DFT results

At the LAK with a full core hole on r2SCAN geometries level, an O atom (neighbours Ga at 1.85 Å (which has 4 O), Ga at 1.88 Å (4 O), Ga at 1.93 Å (4 O)) in low-density a-InGaZnO<sub>4</sub> model with ρ = 5.53 g·cm⁻³ (sample 3, generated by quenching, no defect introduced, smeared by 1 eV, energy axis anchored to the peak position measured for ZnO) (remark: not checked against measurements; a learned potential made the glass) shows an O K-edge absorption intensity at the top of peak 1 of 2 (as a cross section) of 0.86 Mb and a σ<sub>peak</sub> (O K-edge, 2nd of 2 peaks) of 1.07 Mb.
At the r2SCAN with half a core hole level, an O atom (neighbours Ga at 1.83 Å (which has 4 O), Zn at 1.89 Å (4 O), Zn at 1.95 Å (4 O)) in amorphous oxide with a metal composition of In:Ga:Zn = 1:1:2 (sample 1, generated by quenching, no defect introduced, smeared by 1 eV, energy axis anchored to the peak position measured for ZnO) (remark: not checked against measurements; a learned potential made the glass) shows an O K-edge absorption intensity at the top of peak 1 of 3 (as a cross section) of 1.12 Mb, a σ<sub>peak</sub> (O K-edge, 2nd of 3 peaks) of 1.10 Mb and an O K-edge absorption cross section at the 3rd of 3 peaks of 0.47 Mb.
According to r2SCAN with half a core hole, an O atom (neighbours Ga at 1.82 Å (which has 4 O), In at 2.03 Å (6 O), In at 2.16 Å (6 O)) in non-crystalline In-Ga oxide of metal composition In:Ga = 1:1 (sample 4, generated by quenching, no defect introduced, smeared by 1 eV, energy axis anchored to the peak position measured for ZnO) (remark: not checked against measurements; a learned potential made the glass) has an O K-edge absorption intensity at the top of peak 1 of 4 (as a cross section) of 0.94 Mb, a σ<sub>peak</sub> (O K-edge, 2nd of 4 peaks) of 0.97 Mb, an O K-edge absorption cross section at the 3rd of 4 peaks of 0.89 Mb and an O K-edge NEXAFS peak height (absolute cross section, 4th of 4 peaks) of 0.37 Mb.
According to LAK with a full core hole on r2SCAN geometries, an O atom (neighbours Zn at 1.91 Å (which has 4 O), Zn at 1.99 Å (4 O), Zn at 2.06 Å (4 O), In at 2.17 Å (6 O)) in amorphous oxide with a metal composition of In:Ga:Zn = 1:1:4 (sample 2, generated by quenching, no defect introduced, smeared by 1 eV, energy axis anchored to the peak position measured for ZnO) (remark: not checked against measurements; a learned potential made the glass) has an O K-edge absorption intensity at the top of peak 1 of 2 (as a cross section) of 1.31 Mb and a σ<sub>peak</sub> (O K-edge, 2nd of 2 peaks) of 0.52 Mb.
According to r2SCAN with half a core hole, an O atom (neighbours Ga at 1.83 Å (which has 4 O), In at 2.19 Å (6 O), In at 2.24 Å (6 O), Zn at 2.33 Å (5 O)) in amorphous oxide with a metal composition of In:Ga:Zn = 4:2:3 (sample 3, generated by quenching, no defect introduced, smeared by 1 eV, energy axis anchored to the peak position measured for ZnO) (remark: not checked against measurements; a learned potential made the glass) has an O K-edge absorption intensity at the top of peak 1 of 2 (as a cross section) of 1.13 Mb and a σ<sub>peak</sub> (O K-edge, 2nd of 2 peaks) of 1.04 Mb.
According to LAK with a full core hole on r2SCAN geometries, an O atom (of a hydroxyl; neighbours Zn at 1.97 Å (which has 4 O), In at 2.15 Å (5 O); H at 0.970 Å; 0.97 Å from the defect) at interstitial H (charge +1; as a hydroxyl; nearest metals Zn at 2.5 Å, In at 2.5 Å, Zn at 2.8 Å, In at 2.8 Å and Zn at 2.8 Å) in amorphous oxide with a metal composition of In:Ga:Zn = 1:3:6 (broadening = 1 eV, energy calibrated to expt. ZnO peak) (remark: not checked against measurements; a learned potential made the glass) has an O K-edge absorption intensity at the top of peak 1 of 2 (as a cross section) of 0.84 Mb and a σ<sub>peak</sub> (O K-edge, 2nd of 2 peaks) of 1.50 Mb.
According to r2SCAN with a full core hole, an O atom (of a hydroxyl; neighbours In at 2.13 Å (which has 6 O), In at 2.27 Å (6 O), In at 2.30 Å (6 O); H at 1.003 Å; 1.0 Å from the defect) at interstitial H (charge +1; as a hydroxyl; nearest metals In at 2.5 Å, In at 2.7 Å, In at 2.7 Å, In at 2.9 Å and In at 3.0 Å) in non-crystalline In-Ga oxide of metal composition In:Ga = 3:1 (broadening = 1 eV, energy calibrated to expt. ZnO peak) (remark: not checked against measurements; a learned potential made the glass; includes a lasting rearrangement of the glass) has an O K-edge absorption intensity at the top of peak 1 of 2 (as a cross section) of 0.94 Mb and a σ<sub>peak</sub> (O K-edge, 2nd of 2 peaks) of 1.52 Mb.
According to LAK with a full core hole on r2SCAN geometries, an O atom (neighbours Ga at 1.82 Å (which has 4 O), In at 2.19 Å (6 O), In at 2.34 Å (6 O), In at 2.35 Å (5 O)) in amorphous oxide with a metal composition of In:Ga:Zn = 2:1:1 (sample 4, generated by quenching, no defect introduced, smeared by 1 eV, energy axis anchored to the peak position measured for ZnO) (remark: not checked against measurements; a learned potential made the glass) has an O K-edge absorption intensity at the top of peak 1 of 2 (as a cross section) of 1.05 Mb and a σ<sub>peak</sub> (O K-edge, 2nd of 2 peaks) of 0.68 Mb.
At the r2SCAN with a full core hole level, an O atom (of a hydroxyl; neighbours Zn at 2.02 Å (which has 4 O), In at 2.13 Å (5 O), In at 2.52 Å (6 O); H at 1.014 Å; 1.01 Å from the defect) at interstitial H (charge +1; as a hydroxyl; nearest metals Zn at 2.5 Å, In at 2.5 Å, Ga at 2.6 Å, Zn at 2.7 Å and Zn at 3.0 Å) in amorphous In-Ga-Zn oxide (In:Ga:Zn = 5:1:6) (1 eV broadening, energy scale calibrated to ZnO's measured peak) (remark: not checked against measurements; a learned potential made the glass; includes a lasting rearrangement of the glass) shows an O K-edge absorption intensity at the top of peak 1 of 2 (as a cross section) of 0.58 Mb and a σ<sub>peak</sub> (O K-edge, 2nd of 2 peaks) of 1.49 Mb.
According to r2SCAN with half a core hole, an O atom (neighbours Ga at 1.86 Å (which has 4 O), Ga at 1.87 Å (4 O), Zn at 2.16 Å (4 O), Zn at 2.33 Å (4 O)) in amorphous oxide with a metal composition of In:Ga:Zn = 1:3:2 (sample from quench run 2, no defects, structurally rearranged to lower energy, line broadening of 1 eV, absolute energy scale set by the measured peak of ZnO) (remark: not checked against measurements; a learned potential made the glass) has an O K-edge absorption intensity at the top of peak 1 of 3 (as a cross section) of 1.12 Mb, a σ<sub>peak</sub> (O K-edge, 2nd of 3 peaks) of 1.47 Mb and an O K-edge absorption cross section at the 3rd of 3 peaks of 0.46 Mb.
At the r2SCAN with a full core hole level, an O atom (neighbours Zn at 1.93 Å (which has 4 O), Zn at 1.94 Å (4 O), Zn at 1.96 Å (4 O), In at 2.09 Å (5 O); 2.98 Å from the defect) at an O vacancy (charge +2; the missing O was bonded to 2 In and 2 Zn; nearest metals Zn at 2.2 Å, Zn at 2.7 Å, In at 2.9 Å, Ga at 3.1 Å and Ga at 3.1 Å) in amorphous oxide with a metal composition of In:Ga:Zn = 3:1:1 (broadening = 1 eV, energy calibrated to expt. ZnO peak) (remark: not checked against measurements; a learned potential made the glass) shows an O K-edge absorption intensity at the top of peak 1 of 3 (as a cross section) of 0.70 Mb, a σ<sub>peak</sub> (O K-edge, 2nd of 3 peaks) of 1.20 Mb and an O K-edge absorption cross section at the 3rd of 3 peaks of 0.54 Mb.
According to r2SCAN with half a core hole, an O atom (neighbours In at 2.13 Å (which has 6 O), In at 2.15 Å (5 O), In at 2.18 Å (6 O), In at 2.43 Å (5 O); 3.04 Å from the defect) at an O vacancy (charge +2; the missing O was bonded to 3 In; nearest metals In at 2.1 Å, In at 2.5 Å, In at 3.3 Å, In at 3.4 Å and In at 3.5 Å) in amorphous In2O3 (1 eV broadening, energy scale calibrated to ZnO's measured peak) (remark: not checked against measurements; a learned potential made the glass; includes a lasting rearrangement of the glass) has an O K-edge absorption intensity at the top of peak 1 of 3 (as a cross section) of 1.10 Mb, a σ<sub>peak</sub> (O K-edge, 2nd of 3 peaks) of 1.02 Mb and an O K-edge absorption cross section at the 3rd of 3 peaks of 0.39 Mb.